Within DFT-r2SCAN, CuO5Zr2 in P-1 is found to have a ρ of 5.63 g/cm3 and an energy of cohesion of 6.56 eV/atom.

Within DFT-HSE06, Mn2PtTe in I4/mmm is found to have a calculated bandgap of 0.00 eV.

Al2C2Mn3V in P6_3/mmc was studied in DFT-PBEsol, where its formation energy from the elements equals -0.27 eV/atom.

Within DFT-r2SCAN, the (100) surface of PaTiN3 in Pnma is found to have a surface energy per unit area of 1.36 J/m2.

Within DFT-r2SCAN, Y4Ge in P-421c is found to have a formation energy from the elements of -0.35 eV/atom.

Within DFT-r2SCAN, Hf2Mo in Cmcm is found to have a magnetic moment per atom of 0.00 Bohr magnetons per atom.

Within DFT-r2SCAN, AsCMn3 in P-4m2 is found to have a largest local moment of 3.31 Bohr magnetons, a saturation magnetization of 0.00 T, an absolute spin polarisation at the Fermi level of 0.00 % and a ferromagnetic stabilization energy relative to the lowest competing magnetic order of -177 meV per magnetic atom.

YMnTe3 in P4/nmm was studied in r²SCAN+rVV10, where its ρ equals 6.11 g/cm3, its formation energy ΔE_cp relative to the most competing phases equals 92 meV/atom, its energy of cohesion equals 4.05 eV/atom and its DOS at E_F equals 0.14 per eV per atom.

Ca2O5Ru in P2_12_12_1 was studied in DFT-r2SCAN, where its magnetic moment per atom equals 0.00 Bohr magnetons per atom.

LiBeSb in F-43m was studied in DFT-r2SCAN, where its ρ equals 4.17 g/cm3 and its energy of cohesion equals 2.88 eV/atom.

Zr4Sb2O11 in C2/c was studied in DFT-r2SCAN, where its mean atomic volume equals 13.1 Å³/atom.

Within DFT-r2SCAN, PbTi2 in P6_3/mmc is found to have a formation energy from the elements of -0.12 eV/atom.

BaCuF7In in C2/c was studied in r²SCAN+U, where its mean atomic volume equals 14.2 Å³/atom.

O6Sc3W in Ia-3 was studied in r²SCAN+U, where its formation energy from the elements equals -3.36 eV/atom.

Ca4Fe8MgO17 in C2 was studied in r²SCAN+U, where its elastic shear modulus equals 61 GPa and its elastic modulus (E) equals 160 GPa.

Within r²SCAN+rVV10, ordered In0.5Ga1.5Se3 in P1 is found to have a formation energy ΔE_cp relative to the most competing phases of 10 meV/atom.

Within r²SCAN+rVV10, titanium(IV) oxide (TiO2) in P-3m1 is found to have a ρ of 3.84 g/cm3 and an energy of cohesion of 6.74 eV/atom. When TiO2 (phase not stated) is measured, the cohesive energy is 436 kcal/mol (298 K). When TiO2 (tetragonal) is measured, the density is 4.25 g/cm³ (theoretical (fully dense)).

Ag2Be2SnS5 in Cc was studied in r²SCAN+rVV10, where its mean atomic volume equals 19.4 Å³/atom.

Within DFT-r2SCAN, NbMn3Os in P21 is found to have a bulk elastic modulus of 124 GPa.

Within r²SCAN+DMFT at 600 K with a fixed double counting, Li5P3V in Imm2 (double counting: fixed, bands: r2scan, kelvin: 600) is found to have a magnetic-ion contribution to the states at the poorer edge of the DMFT gap (0 if there is no gap or a wide band sets it) of 0.00 %.

TiNi5Ge in I4mm was studied in DFT-r2SCAN, where its ρ equals 8.55 g/cm3, its formation energy ΔE_cp relative to the most competing phases equals 29 meV/atom, its energy of cohesion equals 4.91 eV/atom and its DOS at E_F equals 0.36 per eV per atom.

Within r²SCAN+DMFT at 600 K with a fixed double counting, CMn2Si in R-3m (double counting: fixed, bands: r2scan, kelvin: 600) is found to have a magnetic-ion contribution to the states at the poorer edge of the DMFT gap (0 if there is no gap or a wide band sets it) of 0.00 %.

Cs2Ca9S9BrCl in P4/mmm was studied in DFT-r2SCAN, where its elastic shear modulus equals 22 GPa and its elastic modulus (E) equals 54 GPa.

Within DFT-r2SCAN, AlN5Zr3 in Amm2 is found to have a magnetic moment per atom of 0.00 Bohr magnetons per atom.